Simulation summary

* layered LiMoO2 (space group R-3m, no. 166), Li_Mo⁰ center, supercell of 28 atoms: PBEsol+DMFT largest lasting moment of a d shell in the paramagnet 0.081 μB, largest instantaneous moment of a d shell 1.618 μB
* W2FeB2 (space group P4/mbm, no. 127): PBEsol+DMFT largest lasting moment of a d shell in the paramagnet 1.451 μB, largest instantaneous moment of a d shell 2.104 μB
* Cu2Pd8Pt (space group C2/m, no. 12): PBEsol+DMFT largest lasting moment of a d shell in the paramagnet 0.093 μB, largest instantaneous moment of a d shell 0.714 μB, mass enhancement of the quasiparticles 1.117
* TaNbW4 (space group P-3m1), (11-20) surface, 4.5 Å film: PBEsol+DMFT largest lasting moment of a d shell in the paramagnet 0.128 μB, largest instantaneous moment of a d shell 1.728 μB, mass enhancement of the quasiparticles 1.024